Formula  Symmetry  System  Theory  Formation energy [eV/atom]
Be3In2Te4  #119  no spin  r²SCAN  -0.35